Computed values

| Formula | Symmetry | Theory | Net moment [μB/atom] |
|---|---|---|---|
| NbFe2 | Fd-3m, #227 | revTPSS | 0.9 |